Sr2Ru3B5 (C2) | r²SCAN | average interband ε₂ between 800 and 2500 nm: 17
LiFeV(P2O7)2 (P1) | HSE06 | largest unsigned sphere-projected magnetic moment among iron sites: 4.10 Bohr magnetons | largest unsigned sphere-projected magnetic moment among vanadium sites: 0.80 Bohr magnetons
Rb2Pu2O5 (P4/mmm) | r²SCAN | energy offset ΔE to the next same-spin valence band: 0.10 eV
RbAmGeS4 (P21) | r2SCAN+rVV10 | average QTAIM charge of Rb: 0.84 e | average QTAIM charge of Am: 1.82 e | average QTAIM charge of Ge: 1.40 e | average QTAIM charge of S: -1.01 e
Ba2MgSn (Fm-3m) | HSE06 | calculated Eg^SOC: 0.00 eV
YCoGe2 (Cmcm) | r²SCAN | unscreened Drude ħω_p: 4.64 eV | lowest unscreened intraband plasma energy over electric-field directions: 2.79 eV | lowest volume plasmon energy Ep: 16.76 eV | solar absorptance of an opaque sample: 48 % | luminous transmittance of a 10 nm thick film: 36 % | energy width ΔE of the hyperbolic window: 0.00 eV
Ti2CuSb3 (P-4m2) | r²SCAN | reflectance at 450 nm: 53 % | reflectance at 550 nm: 49 % | reflectance at 633 nm: 46 % | reflectance at 650 nm: 47 %
TiMoIr6 (P4/mmm) | r²SCAN | formation energy: -0.58 eV/atom
Nb4Ir5In (P4/mmm) | r²SCAN | plasma frequency: 6.24 eV | Fermi-surface rms average of vF: 5.90 ×10⁵ m/s | ρλ: 7.96 ×10⁻¹⁶ Ω m² | ωp,min: 5.33 eV | max. plasma freq.: 6.65 eV | figure of merit ρλ along the optimal transport axis: 6.93 ×10⁻¹⁶ Ω m²
phosphorus heptabromide (PBr7) (Pnma) | r2SCAN+rVV10 | average Bader volume per P atom: 12.6 Å3 | average Bader volume per Br atom: 34.9 Å3
Sc3PdGa5 (P-62m) | r²SCAN | average Bader volume per Sc atom: 11.8 Å3 | average Bader volume per Pd atom: 21.7 Å3 | average Bader volume per Ga atom: 19.8 Å3
Ni3PtGa4 (R3) | r²SCAN | elastic modulus c15: 2.0 GPa